According to PET-OMat-S (machine-learned potential), CrAlCSi (R3m) (at 6 GPa) has an atomic volume of 11.0 Å3/atom.